Simulation summary

r2SCAN+rVV10 run on CaZnBi2 in #139 finished: mean interband ε2 from 800 to 2500 nm = 12
DFT (r2SCAN) run on Cu3SeS in #186 (remark: metallic, and in good metals electrons carry most of the heat) finished: bulk over shear modulus = 5.08, longitudinal sound speed = 4.24 km/s, transverse sound speed = 1.67 km/s, mean sound speed = 1.90 km/s, Debye temperature = 220 K, minimum lattice thermal conductivity = 0.64 W/(m K)
DFT (r2SCAN) run on Y2CoSn3 in #8 finished: mean Bader basin volume (Y) = 17.3 Å³, mean Bader basin volume (Co) = 18.8 Å³, mean Bader basin volume (Sn) = 28.8 Å³
hybrid DFT (HSE06) run on Rb3Bi2NpTe6 in #12 finished: calculated least direct gap = 2.32 eV
DFT (r2SCAN) run on Ca2Ag in #62 finished: nearest neighbours (Ag–Ag) = 2.84 Å, nearest neighbours (Ca–Ag) = 3.08 Å
DFT (r2SCAN) run on HfOs2 in P63/mmc finished: mean Bader charge (Hf) = 1.73 e, mean Bader charge (Os) = -0.86 e
r2SCAN+rVV10 run on C22H14Cl2F4N6O2Zn in C2 finished: mean Bader charge (Zn) = 1.18 e, mean Bader charge (C) = 0.49 e, mean Bader charge (O) = -1.21 e, mean Bader charge (N) = -1.32 e, mean Bader charge (H) = 0.18 e, mean Bader charge (Cl) = -0.67 e
hybrid DFT (HSE06) run on Ca3VBr8 in #166 finished: sizes of the largest moments within atomic spheres (V) = 2.63 μB